Relaxed structures from a DFT study of iPrOH adsorbed on hydroxylated monoclinic HfO2(-111), with 2.3 terminal OH, 2.3 bridging OH and 2.3 H2O per nm²

They can include metastable forms and reference structures, such as a clean host or a free molecule. Learned potentials proposed many of the starting structures, and made any amorphous part.

A slab (C3H32Hf36O85), relaxed in r2SCAN+rVV10 with the first 54 atoms held:
156
Lattice="11.8704 0 0 -4.9449 11.0328 0 0 0 32" pbc="T T F"
H 5.781 0.335 5.001
H 0.175 4.016 5.002
H 6.436 7.677 5
H 2.74 1.61 5.149
H 3.403 8.965 5.148
O 3.085 2.509 5.249
H 2.27 3.106 5.204
H 9.008 5.277 5.155
O -2.521 6.178 5.25
H 8.532 6.772 5.204
O 3.746 9.864 5.249
H 2.93 10.46 5.204
O 6.57 0.337 5.549
O 7.226 7.679 5.548
O 0.965 4.016 5.55
H 7.351 2.435 5.778
H 1.745 6.111 5.779
H -3.86 9.795 5.774
O 7.866 3.129 6.224
O 2.26 6.805 6.224
O -3.345 10.486 6.223
O 10.631 0.476 6.784
O 5.026 4.154 6.785
O -0.58 7.831 6.784
O 4.208 0.469 6.934
O -1.397 4.146 6.936
O 4.867 7.824 6.936
Hf 9.511 2.274 7.338
Hf 3.906 5.952 7.338
Hf -1.699 9.63 7.337
Hf 3.778 2.548 7.42
Hf -1.828 6.225 7.42
Hf 4.438 9.903 7.42
O 8.237 0.675 7.487
O 2.632 4.353 7.487
O -2.974 8.031 7.483
Hf 6.253 0.118 7.598
O 1.75 1.951 7.561
Hf 0.649 3.796 7.598
O 8.016 5.628 7.565
Hf 6.913 7.473 7.598
O 2.41 9.307 7.561
Hf 0.501 0.396 7.899
Hf 6.766 4.074 7.9
Hf 1.161 7.751 7.899
O 5.815 2.093 8.199
O 0.21 5.771 8.199
O 6.476 9.449 8.198
O -0.583 2.231 8.48
O 5.682 5.909 8.48
O 0.077 9.586 8.479
O 8.479 3.11 8.806
O 2.873 6.789 8.806
O -2.731 10.466 8.805
O 3.743 2.85 9.459
O -1.867 6.52 9.457
O 4.397 10.207 9.459
O 6.621 0.163 9.841
O 1.013 3.84 9.843
O 7.277 7.517 9.835
O 0.203 0.296 10.023
O 6.47 3.968 10.022
O 0.864 7.646 10.021
Hf 5.466 1.994 10.36
Hf -0.143 5.669 10.357
Hf 6.12 9.352 10.356
O 4.208 0.412 10.597
Hf -0.266 2.296 10.646
O -1.397 4.09 10.613
Hf 5.998 5.969 10.612
O 4.862 7.769 10.597
Hf 0.395 9.649 10.615
O 9.646 1.683 10.823
Hf 8.516 3.483 10.816
O 4.04 5.358 10.817
Hf 2.903 7.161 10.807
O -1.562 9.039 10.809
Hf -2.701 10.844 10.805
Hf 8.392 0.101 11.042
Hf 2.788 3.773 11.038
Hf -2.82 7.464 11.027
O 1.777 1.806 11.387
O 8.035 5.481 11.389
O 2.43 9.157 11.393
O 7.24 1.943 11.577
O 1.622 5.613 11.578
O -3.98 9.301 11.563
O 4.51 2.904 11.944
O -1.089 6.608 11.934
O 5.169 10.274 11.938
O 6.013 6.333 12.621
O 0.416 10.005 12.631
O -0.246 2.626 12.665
O 3.22 7.216 12.937
O -2.365 10.89 12.935
O 8.861 3.564 12.982
O 2.439 3.677 13.185
O -3.174 7.374 13.156
O 3.079 11.023 13.191
Hf 1.488 1.691 13.513
Hf 7.732 5.391 13.504
Hf 2.144 9.051 13.517
Hf 7.617 1.973 13.804
O 6.493 3.827 13.806
Hf 1.98 5.637 13.793
Hf -3.617 9.322 13.795
O 0.246 0.124 13.875
O -0.017 5.09 13.937
O 0.894 7.493 13.862
O 6.272 8.756 13.901
O 5.637 1.412 13.958
Hf 4.48 3.224 13.974
Hf -1.137 6.926 13.951
Hf 5.132 10.571 13.968
Hf 4.984 7.179 14.092
Hf -0.606 10.861 14.099
Hf -1.265 3.488 14.198
O 9.658 1.568 14.444
O 4.022 5.303 14.481
O -1.572 8.982 14.491
O 3.241 1.62 14.627
O 9.445 5.4 14.64
O 3.876 8.969 14.633
O 0.493 2.626 15.172
O 6.636 6.327 15.199
O 1.039 9.981 15.208
H 0.995 3.332 15.613
H 7.153 7.041 15.615
H 1.566 10.649 15.672
O -3.943 9.02 15.846
O 7.353 1.923 15.864
O 1.668 5.401 15.86
O 5.185 3.322 16.145
H 6.036 2.769 16.183
H 5.486 4.241 16.209
H 9.744 4.705 16.223
H 0.39 6.343 16.177
O -0.446 6.914 16.167
H 6.617 9.937 16.189
O 5.792 10.518 16.161
H 11.052 0.385 16.315
H -0.126 7.823 16.265
H 8.166 2.032 16.367
O 10.112 3.817 16.433
H 2.481 5.425 16.374
H -3.142 9.035 16.377
H -0.153 1.914 17.436
H -0.065 4.345 17.494
C -1.026 3.857 17.69
C -0.8 2.433 18.142
H 10.119 1.9 18.229
H -1.992 5.686 18.299
C -1.83 4.675 18.678
H 9.072 4.205 18.863
H -0.313 2.426 19.117
H -1.296 4.752 19.626

A slab (C3H32Hf36O85), relaxed in r2SCAN+rVV10 with the first 54 atoms held:
156
Lattice="11.8704 0 0 -4.9449 11.0328 0 0 0 32" pbc="T T F"
H 5.781 0.335 5.001
H 0.175 4.016 5.002
H 6.436 7.677 5
H 2.74 1.61 5.149
H 3.403 8.965 5.148
O 3.085 2.509 5.249
H 2.27 3.106 5.204
H 9.008 5.277 5.155
O -2.521 6.178 5.25
H 8.532 6.772 5.204
O 3.746 9.864 5.249
H 2.93 10.46 5.204
O 6.57 0.337 5.549
O 7.226 7.679 5.548
O 0.965 4.016 5.55
H 7.351 2.435 5.778
H 1.745 6.111 5.779
H -3.86 9.795 5.774
O 7.866 3.129 6.224
O 2.26 6.805 6.224
O -3.345 10.486 6.223
O 10.631 0.476 6.784
O 5.026 4.154 6.785
O -0.58 7.831 6.784
O 4.208 0.469 6.934
O -1.397 4.146 6.936
O 4.867 7.824 6.936
Hf 9.511 2.274 7.338
Hf 3.906 5.952 7.338
Hf -1.699 9.63 7.337
Hf 3.778 2.548 7.42
Hf -1.828 6.225 7.42
Hf 4.438 9.903 7.42
O 8.237 0.675 7.487
O 2.632 4.353 7.487
O -2.974 8.031 7.483
Hf 6.253 0.118 7.598
O 1.75 1.951 7.561
Hf 0.649 3.796 7.598
O 8.016 5.628 7.565
Hf 6.913 7.473 7.598
O 2.41 9.307 7.561
Hf 0.501 0.396 7.899
Hf 6.766 4.074 7.9
Hf 1.161 7.751 7.899
O 5.815 2.093 8.199
O 0.21 5.771 8.199
O 6.476 9.449 8.198
O -0.583 2.231 8.48
O 5.682 5.909 8.48
O 0.077 9.586 8.479
O 8.479 3.11 8.806
O 2.873 6.789 8.806
O -2.731 10.466 8.805
O 3.737 2.851 9.459
O -1.862 6.528 9.459
O 4.398 10.196 9.457
O 6.616 0.161 9.835
O 1.016 3.841 9.841
O 7.278 7.517 9.843
O 0.205 0.29 10.021
O 6.468 3.974 10.023
O 0.864 7.646 10.022
Hf 5.46 1.996 10.357
Hf -0.14 5.672 10.359
Hf 6.123 9.346 10.357
O 4.202 0.413 10.597
Hf -0.265 2.293 10.615
O -1.397 4.09 10.598
Hf 5.999 5.973 10.646
O 4.868 7.767 10.614
Hf 0.393 9.646 10.611
O 9.648 1.683 10.809
Hf 8.51 3.488 10.805
O 4.041 5.361 10.822
Hf 2.911 7.161 10.817
O -1.565 9.035 10.817
Hf -2.702 10.838 10.807
Hf 8.391 0.108 11.027
Hf 2.787 3.779 11.042
Hf -2.817 7.451 11.038
O 1.77 1.802 11.393
O 8.042 5.483 11.387
O 2.43 9.158 11.389
O 7.23 1.946 11.563
O 1.634 5.621 11.577
O -3.983 9.29 11.578
O 4.509 2.92 11.938
O -1.095 6.582 11.944
O 5.177 10.285 11.933
O -0.245 2.649 12.631
O 0.407 10.009 12.62
O 6.018 6.301 12.666
O 8.845 3.534 12.935
O -2.385 10.893 12.936
O 3.255 7.241 12.983
O 8.036 0.018 13.155
O 2.418 3.668 13.191
O -3.166 7.354 13.185
Hf 1.483 1.696 13.517
Hf 7.753 5.368 13.514
Hf 2.126 9.068 13.505
Hf 7.593 1.966 13.795
Hf 2.011 5.65 13.804
O 0.888 7.504 13.807
Hf -3.625 9.314 13.793
O 0.234 0.137 13.864
O 5.611 1.399 13.898
O 6.512 3.801 13.879
O 6.248 8.767 13.936
Hf 4.472 3.215 13.968
O 0.032 5.089 13.957
Hf -1.126 6.901 13.974
Hf 5.128 10.603 13.951
Hf -1.266 3.506 14.099
Hf -0.621 10.856 14.091
Hf 5 7.164 14.198
O 4.054 5.245 14.444
O 9.638 1.626 14.491
O -1.583 8.98 14.48
O 3.215 1.613 14.632
O -2.365 5.296 14.628
O 3.84 9.078 14.64
O 0.379 2.627 15.208
O 6.759 6.305 15.171
O 1.031 10.006 15.197
H 7.262 7.013 15.609
H 1.549 10.722 15.611
H 0.907 3.295 15.671
O 7.266 1.654 15.844
O 1.747 5.598 15.864
O -3.937 9.076 15.859
O -0.42 6.999 16.145
H 5.955 2.571 16.189
O 5.13 3.152 16.162
H 0.43 6.445 16.184
H -0.119 7.917 16.21
H 4.139 8.381 16.221
H 6.654 10.015 16.178
O 5.818 10.587 16.169
H 11.082 0.463 16.269
H 5.445 4.051 16.325
H 8.067 1.668 16.375
H 2.561 5.704 16.366
O 4.507 7.492 16.432
H -3.125 9.098 16.374
H 6.123 5.595 17.422
H 6.194 8.022 17.502
C 5.235 7.527 17.692
C 5.467 6.1 18.13
H 4.519 5.561 18.206
H 4.259 9.347 18.312
C 4.424 8.333 18.684
H 3.457 7.858 18.863
H 5.949 6.086 19.108
H 4.957 8.405 19.633

A slab (C3H32Hf36O85), relaxed in r2SCAN+rVV10 with the first 54 atoms held:
156
Lattice="11.8704 0 0 -4.9449 11.0328 0 0 0 32" pbc="T T F"
H 5.781 0.335 5.001
H 0.175 4.016 5.002
H 6.436 7.677 5
H 2.74 1.61 5.149
H 3.403 8.965 5.148
O 3.085 2.509 5.249
H 2.27 3.106 5.204
H 9.008 5.277 5.155
O -2.521 6.178 5.25
H 8.532 6.772 5.204
O 3.746 9.864 5.249
H 2.93 10.46 5.204
O 6.57 0.337 5.549
O 7.226 7.679 5.548
O 0.965 4.016 5.55
H 7.351 2.435 5.778
H 1.745 6.111 5.779
H -3.86 9.795 5.774
O 7.866 3.129 6.224
O 2.26 6.805 6.224
O -3.345 10.486 6.223
O 10.631 0.476 6.784
O 5.026 4.154 6.785
O -0.58 7.831 6.784
O 4.208 0.469 6.934
O -1.397 4.146 6.936
O 4.867 7.824 6.936
Hf 9.511 2.274 7.338
Hf 3.906 5.952 7.338
Hf -1.699 9.63 7.337
Hf 3.778 2.548 7.42
Hf -1.828 6.225 7.42
Hf 4.438 9.903 7.42
O 8.237 0.675 7.487
O 2.632 4.353 7.487
O -2.974 8.031 7.483
Hf 6.253 0.118 7.598
O 1.75 1.951 7.561
Hf 0.649 3.796 7.598
O 8.016 5.628 7.565
Hf 6.913 7.473 7.598
O 2.41 9.307 7.561
Hf 0.501 0.396 7.899
Hf 6.766 4.074 7.9
Hf 1.161 7.751 7.899
O 5.815 2.093 8.199
O 0.21 5.771 8.199
O 6.476 9.449 8.198
O -0.583 2.231 8.48
O 5.682 5.909 8.48
O 0.077 9.586 8.479
O 8.479 3.11 8.806
O 2.873 6.789 8.806
O -2.731 10.466 8.805
O 3.74 2.847 9.46
O -1.868 6.517 9.457
O 4.396 10.201 9.458
O 6.619 0.162 9.841
O 1.012 3.84 9.844
O 7.277 7.515 9.836
O 0.203 0.295 10.023
O 6.47 3.968 10.021
O 0.864 7.645 10.02
Hf 5.463 1.995 10.359
Hf -0.142 5.668 10.357
Hf 6.122 9.35 10.356
O 4.209 0.414 10.608
Hf -0.268 2.295 10.649
O -1.398 4.09 10.616
Hf 5.998 5.967 10.613
O 4.865 7.768 10.606
Hf 0.395 9.645 10.616
O 9.644 1.681 10.82
Hf 8.517 3.483 10.814
O 4.038 5.359 10.81
Hf 2.903 7.16 10.809
O -1.565 9.038 10.803
Hf -2.702 10.843 10.805
Hf 8.392 0.097 11.037
Hf 2.786 3.777 11.039
Hf -2.819 7.461 11.027
O 1.777 1.806 11.389
O 8.034 5.478 11.392
O 2.429 9.153 11.395
O 7.238 1.942 11.577
O 1.623 5.614 11.579
O -3.98 9.299 11.561
O 4.517 2.927 11.941
O -1.085 6.61 11.934
O 5.171 10.276 11.935
O 6.007 6.311 12.628
O 0.407 9.981 12.631
O -0.252 2.624 12.667
O 3.222 7.213 12.945
O -2.37 10.887 12.935
O 8.851 3.556 12.977
O 2.436 3.673 13.188
O -3.178 7.371 13.153
O 3.078 11.014 13.178
Hf 1.48 1.689 13.514
Hf 7.735 5.384 13.51
Hf 2.141 9.05 13.525
Hf 7.606 1.958 13.79
Hf 1.982 5.633 13.805
Hf -3.619 9.315 13.791
O 0.242 0.118 13.861
O 5.616 1.408 13.9
O 6.507 3.813 13.872
O -0.01 5.081 13.934
O 0.899 7.489 13.883
O 6.268 8.752 13.896
Hf 4.475 3.216 13.97
Hf -1.133 6.922 13.952
Hf 5.128 10.568 13.962
Hf 4.986 7.172 14.097
Hf -0.609 10.855 14.095
Hf -1.282 3.498 14.197
O 9.642 1.567 14.444
O 4.029 5.293 14.489
O -1.575 8.975 14.492
O 3.234 1.618 14.631
O -2.412 5.395 14.618
O 3.881 8.974 14.642
O 0.454 2.586 15.188
O 6.648 6.336 15.202
O 1.049 10.014 15.198
H 0.954 3.287 15.637
H 7.161 7.062 15.603
H 1.568 10.724 15.617
O 7.295 1.679 15.84
O -3.946 9.005 15.841
O 1.672 5.393 15.863
H 11.234 0.455 16.146
H 5.983 2.642 16.199
O 5.18 3.247 16.166
H 5.544 4.142 16.23
H 0.368 6.3 16.192
O -0.464 6.878 16.177
H 6.632 9.972 16.194
O 5.86 10.619 16.155
H 8.127 1.657 16.321
H -0.139 7.781 16.297
O 10.079 3.782 16.394
H 9.755 4.7 16.416
H 2.48 5.418 16.384
H -3.14 9.012 16.365
H 10.508 2.169 17.517
C 10.311 3.227 17.711
H 0.536 3.769 17.731
H 8.187 2.945 18.048
C -0.352 3.879 18.351
C 9.053 3.388 18.541
H -0.534 4.947 18.496
H 8.848 4.449 18.71
H -0.158 3.428 19.326
H 9.179 2.913 19.514

A slab (C3H32Hf36O85), relaxed in r2SCAN+rVV10 with the first 54 atoms held:
156
Lattice="11.8704 0 0 -4.9449 11.0328 0 0 0 32" pbc="T T F"
H 5.781 0.335 5.001
H 0.175 4.016 5.002
H 6.436 7.677 5
H 2.74 1.61 5.149
H 3.403 8.965 5.148
O 3.085 2.509 5.249
H 2.27 3.106 5.204
H 9.008 5.277 5.155
O -2.521 6.178 5.25
H 8.532 6.772 5.204
O 3.746 9.864 5.249
H 2.93 10.46 5.204
O 6.57 0.337 5.549
O 7.226 7.679 5.548
O 0.965 4.016 5.55
H 7.351 2.435 5.778
H 1.745 6.111 5.779
H -3.86 9.795 5.774
O 7.866 3.129 6.224
O 2.26 6.805 6.224
O -3.345 10.486 6.223
O 10.631 0.476 6.784
O 5.026 4.154 6.785
O -0.58 7.831 6.784
O 4.208 0.469 6.934
O -1.397 4.146 6.936
O 4.867 7.824 6.936
Hf 9.511 2.274 7.338
Hf 3.906 5.952 7.338
Hf -1.699 9.63 7.337
Hf 3.778 2.548 7.42
Hf -1.828 6.225 7.42
Hf 4.438 9.903 7.42
O 8.237 0.675 7.487
O 2.632 4.353 7.487
O -2.974 8.031 7.483
Hf 6.253 0.118 7.598
O 1.75 1.951 7.561
Hf 0.649 3.796 7.598
O 8.016 5.628 7.565
Hf 6.913 7.473 7.598
O 2.41 9.307 7.561
Hf 0.501 0.396 7.899
Hf 6.766 4.074 7.9
Hf 1.161 7.751 7.899
O 5.815 2.093 8.199
O 0.21 5.771 8.199
O 6.476 9.449 8.198
O -0.583 2.231 8.48
O 5.682 5.909 8.48
O 0.077 9.586 8.479
O 8.479 3.11 8.806
O 2.873 6.789 8.806
O -2.731 10.466 8.805
O 3.741 2.848 9.459
O -1.868 6.517 9.457
O 4.397 10.203 9.459
O 6.62 0.162 9.841
O 1.012 3.84 9.844
O 7.277 7.515 9.835
O 0.203 0.295 10.024
O 6.47 3.968 10.021
O 0.864 7.645 10.02
Hf 5.463 1.995 10.359
Hf -0.142 5.668 10.357
Hf 6.121 9.35 10.356
O 4.208 0.413 10.604
Hf -0.268 2.296 10.648
O -1.398 4.09 10.615
Hf 5.998 5.967 10.614
O 4.864 7.768 10.603
Hf 0.395 9.646 10.616
O 9.645 1.682 10.821
Hf 8.516 3.483 10.815
O 4.039 5.359 10.813
Hf 2.904 7.161 10.808
O -1.565 9.038 10.804
Hf -2.702 10.843 10.804
Hf 8.391 0.099 11.039
Hf 2.787 3.776 11.038
Hf -2.819 7.46 11.027
O 1.776 1.806 11.387
O 8.034 5.479 11.392
O 2.43 9.155 11.393
O 7.238 1.943 11.576
O 1.623 5.614 11.579
O -3.98 9.298 11.563
O 4.513 2.919 11.94
O -1.087 6.609 11.933
O 5.17 10.276 11.937
O 6.01 6.319 12.626
O 0.411 9.987 12.631
O -0.252 2.624 12.667
O 3.222 7.217 12.942
O -2.369 10.888 12.933
O 8.853 3.558 12.98
O 2.437 3.674 13.186
O -3.177 7.368 13.156
O 3.076 11.017 13.183
Hf 1.482 1.69 13.511
Hf 7.735 5.385 13.511
Hf 2.142 9.05 13.521
Hf 7.608 1.964 13.795
O 6.498 3.82 13.842
Hf 1.98 5.634 13.799
Hf -3.618 9.316 13.79
O 0.245 0.12 13.866
O 5.621 1.408 13.914
O -0.014 5.083 13.93
O 0.897 7.489 13.873
O 6.269 8.754 13.897
Hf 4.474 3.219 13.971
Hf -1.137 6.919 13.952
Hf 5.129 10.57 13.965
Hf 4.986 7.174 14.095
Hf -0.61 10.857 14.094
Hf -1.279 3.495 14.201
O 9.644 1.567 14.444
O 4.021 5.299 14.487
O -1.575 8.977 14.487
O 3.235 1.617 14.628
O -2.415 5.388 14.634
O 3.88 8.975 14.642
O 0.471 2.603 15.182
O 6.643 6.332 15.201
O 1.042 9.999 15.204
H 0.972 3.314 15.617
H 7.158 7.055 15.606
H 1.563 10.691 15.644
O 7.29 1.795 15.848
O -3.943 8.998 15.84
O 1.657 5.382 15.862
H 11.234 0.436 16.166
H 5.998 2.692 16.181
O 5.169 3.277 16.152
H 5.504 4.183 16.219
H 0.387 6.329 16.172
O -0.442 6.913 16.164
H 6.64 9.953 16.188
O 5.864 10.598 16.156
H -0.11 7.819 16.252
H 8.093 1.867 16.372
O 10.125 3.765 16.422
H -2.078 4.679 16.423
H 2.465 5.403 16.383
H -3.138 9.005 16.365
H -0.238 2.935 17.512
H 9.686 1.401 17.577
C -1.232 3.339 17.716
H -0.488 5.306 18.202
C 9.742 2.248 18.262
H 8.735 2.633 18.443
C -1.133 4.54 18.63
H -2.124 4.97 18.803
H 10.14 1.877 19.208
H -0.726 4.239 19.596

A slab (C3H32Hf36O85), relaxed in r2SCAN+rVV10 with the first 54 atoms held:
156
Lattice="11.8704 0 0 -4.9449 11.0328 0 0 0 32" pbc="T T F"
H 5.781 0.335 5.001
H 0.175 4.016 5.002
H 6.436 7.677 5
H 2.74 1.61 5.149
H 3.403 8.965 5.148
O 3.085 2.509 5.249
H 2.27 3.106 5.204
H 9.008 5.277 5.155
O -2.521 6.178 5.25
H 8.532 6.772 5.204
O 3.746 9.864 5.249
H 2.93 10.46 5.204
O 6.57 0.337 5.549
O 7.226 7.679 5.548
O 0.965 4.016 5.55
H 7.351 2.435 5.778
H 1.745 6.111 5.779
H -3.86 9.795 5.774
O 7.866 3.129 6.224
O 2.26 6.805 6.224
O -3.345 10.486 6.223
O 10.631 0.476 6.784
O 5.026 4.154 6.785
O -0.58 7.831 6.784
O 4.208 0.469 6.934
O -1.397 4.146 6.936
O 4.867 7.824 6.936
Hf 9.511 2.274 7.338
Hf 3.906 5.952 7.338
Hf -1.699 9.63 7.337
Hf 3.778 2.548 7.42
Hf -1.828 6.225 7.42
Hf 4.438 9.903 7.42
O 8.237 0.675 7.487
O 2.632 4.353 7.487
O -2.974 8.031 7.483
Hf 6.253 0.118 7.598
O 1.75 1.951 7.561
Hf 0.649 3.796 7.598
O 8.016 5.628 7.565
Hf 6.913 7.473 7.598
O 2.41 9.307 7.561
Hf 0.501 0.396 7.899
Hf 6.766 4.074 7.9
Hf 1.161 7.751 7.899
O 5.815 2.093 8.199
O 0.21 5.771 8.199
O 6.476 9.449 8.198
O -0.583 2.231 8.48
O 5.682 5.909 8.48
O 0.077 9.586 8.479
O 8.479 3.11 8.806
O 2.873 6.789 8.806
O -2.731 10.466 8.805
O 3.738 2.848 9.467
O -1.867 6.52 9.459
O 4.396 10.196 9.459
O 6.616 0.164 9.841
O 1.015 3.838 9.842
O 7.277 7.513 9.839
O 0.207 0.293 10.021
O 6.471 3.97 10.022
O 0.863 7.645 10.022
Hf 5.456 2 10.372
Hf -0.14 5.668 10.361
Hf 6.119 9.349 10.36
O 4.205 0.416 10.611
Hf -0.263 2.293 10.618
O -1.399 4.091 10.61
Hf 6 5.967 10.619
O 4.868 7.769 10.624
Hf 0.396 9.646 10.615
O 9.645 1.684 10.807
Hf 8.51 3.482 10.809
O 4.038 5.363 10.806
Hf 2.9 7.16 10.811
O -1.566 9.037 10.807
Hf -2.7 10.841 10.808
Hf 8.391 0.102 11.037
Hf -2.815 7.453 11.035
Hf 2.794 3.779 11.055
O 1.772 1.807 11.402
O 8.036 5.478 11.4
O 2.43 9.157 11.396
O 7.232 1.94 11.581
O 1.627 5.611 11.579
O -3.979 9.289 11.569
O -1.091 6.602 11.941
O 5.18 10.296 11.934
O 4.524 2.946 11.959
O -0.254 2.639 12.632
O 6.008 6.282 12.64
O 0.404 9.986 12.624
O 8.824 3.542 12.945
O 3.22 7.212 12.945
O -2.386 10.886 12.932
O 2.435 3.678 13.21
O -3.177 7.346 13.182
O 3.094 11.026 13.177
Hf 1.478 1.695 13.526
Hf 7.749 5.37 13.524
Hf 2.129 9.057 13.528
Hf 7.586 1.953 13.813
Hf 1.987 5.641 13.818
Hf -3.622 9.317 13.782
O 0.237 0.133 13.887
O 5.599 1.409 13.875
O 0.001 5.089 13.914
O 0.892 7.492 13.868
O 6.255 8.768 13.865
Hf 4.475 3.225 14.024
O 6.521 3.815 13.974
Hf -1.137 6.902 13.975
Hf 5.124 10.578 13.968
Hf -1.276 3.497 14.099
Hf 4.979 7.18 14.085
Hf -0.617 10.851 14.091
O 9.635 1.623 14.485
O 4.042 5.305 14.507
O -1.587 8.974 14.479
O 3.21 1.603 14.62
O 9.485 5.303 14.641
O 3.879 8.981 14.63
O 0.38 2.652 15.2
O 6.695 6.432 15.196
O 1.041 10.017 15.183
H 7.191 7.217 15.526
H 0.896 3.349 15.642
H 1.561 10.747 15.588
O 7.256 1.447 15.814
O -3.976 8.955 15.823
O 1.661 5.397 15.862
H 5.791 2.335 16.192
O 5.039 2.983 16.18
H 0.354 6.323 16.206
O -0.456 6.925 16.161
H 6.589 9.943 16.2
O 5.808 10.572 16.159
H 11.139 0.421 16.262
H -0.104 7.821 16.269
H 8.041 1.421 16.369
H 2.45 5.402 16.413
H -3.187 8.938 16.372
H 6.418 5.539 16.607
H 5.427 3.78 16.651
H 7.997 3.904 16.799
H 8.668 6.242 17.231
O 6.301 4.936 17.378
C 7.605 4.417 17.693
C 8.546 5.547 18.063
H 9.538 5.159 18.306
H 6.742 2.614 18.512
C 7.429 3.409 18.808
H 8.159 6.088 18.929
H 8.387 2.958 19.07
H 7.024 3.901 19.695
